optPBE-vdW run on BaRhAsO6 (space group No. 149) (remark: without LO-TO splitting) finished: highest optical phonon frequency at Γ = 654 cm-1
GGA-PBEsol run on BaCu4As2 (space group No. 65) (remark: without LO-TO splitting) finished: highest optical phonon frequency at Γ = 255 cm-1
DFT-LDA run on CdZn4S4Se (space group I-4m2) (remark: without LO-TO splitting) finished: highest optical phonon frequency at Γ = 334 cm-1
PET-MAD-S 1.6+D3(BJ) (machine-learned potential) run on BaCu2GeSe4 (space group No. 23), -0.75% (001) biaxial strain (remark: without LO-TO splitting) finished: highest optical phonon frequency at Γ = 276 cm-1
GGA-PBEsol run on BaSr2CaO4 (space group No. 65), (001) plane strained biaxially by -2.4%, remaining dimensions unchanged (remark: without LO-TO splitting) finished: highest optical phonon frequency at Γ = 450 cm-1
HSE12s run on PtPd2 (space group No. 164) (remark: without LO-TO splitting) finished: highest optical phonon frequency at Γ = 196 cm-1
PET-OMat-S (machine-learned potential) run on Y3PdMg2 (space group No. 123) (remark: without LO-TO splitting) finished: highest optical phonon frequency at Γ = 221 cm-1
GGA-PBEsol run on Lu3AlC (space group No. 221), using the Y3AlC cell parameters (remark: without LO-TO splitting) finished: highest optical phonon frequency at Γ = 343 cm-1